First-principles data

HSE06 gives Mn<sub>2</sub>Fe<sub>4</sub>Al<sub>3</sub>Sn<sub>3</sub> (Imm2, no. 44) a formation energy per atom of 0.0 eV/atom. PBEsol predicts that HfZr3Cu2 (P4mm) (remark: without LO-TO splitting) has an ω<sub>max</sub>(Γ) of 212 1/cm. TM predicts that TaWB (Cmcm, no. 63) has a DOS near E<sub>F</sub> (about ±0.2 eV) of 0.301 states/eV per atom. PBEsol gives Sc<sub>5</sub>GaN<sub>6</sub> (P2/m, no. 10) a bulk modulus B<sub>0</sub> of 212 GPa. r²SCAN gives Y4PdZn2Al (R-3m) an electron-phonon resistivity at 300 K of 43 μΩ cm. PET-OMat-S (machine-learned potential) gives ordered Mg<sub>0.2</sub>Zn<sub>0.8</sub>S<sub>0.8</sub>Se<sub>0.2</sub> (Imm2, no. 44) a lowest optical phonon frequency at Γ (imaginary shown as negative) of 55.96 1/cm, a directionally averaged lattice thermal conductivity κ<sub>L</sub> at 300 K of 10.99 W m⁻¹ K⁻¹ and an average κ<sub>L</sub> at 300 K (isotopically pure) of 11.34 W m⁻¹ K⁻¹. r2SCAN+D3(BJ) gives PtNO<sub>2</sub>F<sub>6</sub> (Cmmm, no. 65) (4.5 GPa) a DOS near E<sub>F</sub> (about ±0.2 eV) of 0.515 states/eV per atom, a spin polarization near E<sub>F</sub> of -93.28 % and a maximum local spin moment of 0.408 μB. r²SCAN gives CaInAlCl<sub>5</sub>F (P1, no. 1) an average Cl nearest-neighbor distance of 2.355 Å. PBEsol gives LaAuCu4 (F-43m) an average volume per atom of 15 Å3/atom. r²SCAN predicts that TiMo7 (P4/mmm) (-3% biaxial strain in the (001) plane, other dimensions held) (remark: without LO-TO splitting) has an ω<sub>max</sub>(Γ) of 332 1/cm. PBEsol gives Ga<sub>3</sub>PSb<sub>2</sub> (Pmm2, no. 25) (remark: without LO-TO splitting) an ω<sub>max</sub>(Γ) of 337 1/cm. HSE06 gives Pb2Sn2HgS5 (Cm) (-0.75% biaxial strain in the (010) plane) a theoretical energy band gap of 0.9 eV. HSE06+D3(BJ) predicts that HfSnSe<sub>3</sub>S (Cm, no. 8) has an average volume per atom of 24 Å3/atom. HSE06 gives ordered Hf<sub>0.25</sub>Ti<sub>0.75</sub>S<sub>2</sub> (R-3m, no. 166) (remark: doubtful: it includes the strain energy of another functional's geometry) an energy relative to the composition-weighted average of TiS<sub>2</sub> and HfS<sub>2</sub> in their Fd-3m forms of 8.239 meV per atom. r²SCAN gives ordered Si<sub>0.5</sub>Ge<sub>0.125</sub>Sn<sub>0.375</sub> (P-43m, no. 215) a lowest optical phonon frequency at Γ (imaginary shown as negative) of 75.00 1/cm. MACE-MPA-0 (machine-learned potential) predicts that ordered AlAs<sub>0.25</sub>P<sub>0.75</sub> (Pmm2, no. 25) has an elastic Debye temperature θ<sub>D</sub> of 479.1 K. HSEsol predicts that CrAs2 (C2/m) has a DOS near E<sub>F</sub> (about ±0.2 eV) of 0.124 states/eV per atom. PET-MAD-S 1.6 (machine-learned potential) gives Ti2NbWN2 (P4mm, tetragonal) an average volume per atom of 12 Å3/atom. r²SCAN gives Y2RuNiZn (Imm2) a DOS near E<sub>F</sub> (about ±0.2 eV) of 0.620 states/eV per atom. PBEsol predicts that YNi<sub>3</sub>ZnAl (P2/m, no. 10) has an electron-phonon resistivity at 300 K of 14 μΩ cm. mBEEF gives K<sub>2</sub>CdSnS<sub>4</sub> (I-4, no. 82) a reciprocal of the direction-averaged inverse hole effective mass of 1.083 mₑ. PET-OMat-S (machine-learned potential) predicts that Mg6PtAg (I4/mmm) has a modulus of rigidity (Hill average) of 24.60 GPa, an E<sub>Hill</sub> of 63.58 GPa, a c<sub>11</sub> of 110.6 GPa, a c<sub>12</sub> of 14.70 GPa, a c<sub>13</sub> of 46.09 GPa and a c<sub>33</sub> of 48.68 GPa. WC predicts that TaW<sub>4</sub>Ti (Cmm2, no. 35) has a DOS near E<sub>F</sub> (about ±0.2 eV) of 0.867 states/eV per atom. PBEsol predicts that CsMgSb (P4/nmm, no. 129) (remark: doubtful) has an ε<sub>s</sub> of 13. PBEsol predicts that CaTaN<sub>2</sub> (R-3m, no. 166) has a DOS near E<sub>F</sub> (about ±0.2 eV) of 0.316 states/eV per atom, a Fermi velocity averaged over the Fermi surface of 6.061 10⁵ m/s, a modulus of rigidity (Hill average) of 157.1 GPa, an E<sub>Hill</sub> of 378.8 GPa, a c<sub>11</sub> of 437.0 GPa and a c<sub>12</sub> of 100.6 GPa. PET-OMAD-S (machine-learned potential) predicts that Ga4AsPSb2 (I-4) (+1.5% uniaxial strain along [100], other dimensions held) has a strain energy of 1.553 meV per atom and a σ (uniaxial, tension positive) of 1.342 GPa. PBEsol predicts that Ir<sub>3</sub>Mg (Cmmm, no. 65) (in the Ir<sub>3</sub>Zn lattice) has an EPC constant λ of 0.489 and an electronic mean free path ℓ at 300 K of 5.481 nm. SevenNet-l3i5 (machine-learned potential) gives EuCoGe<sub>3</sub> (I4mm, no. 107) an average volume per atom of 19 Å3/atom. HSE06 predicts that TiNi5Sb (P4/mmm) has an average volume per atom of 13 Å3/atom. PBEsol predicts that KTlBa<sub>2</sub>Br<sub>6</sub> (R3, no. 146) has a lowest optical phonon frequency at Γ (imaginary shown as negative) of 32.58 1/cm, a direction-averaged optical dielectric constant of 3.103, a direction-averaged n(0) of 1.761 and a Δn (n<sub>e</sub> − n<sub>o</sub>) of -0.024. r²SCAN predicts that NaBa<sub>2</sub>AgBr<sub>6</sub> (R3, no. 146) has an average volume per atom of 35 Å3/atom. r2SCAN+D3(BJ) predicts that HfSSe (P3m1, no. 156) (under biaxial strain of -1% in the (0001) plane) has a lowest optical phonon frequency at Γ (imaginary shown as negative) of 14.76 1/cm.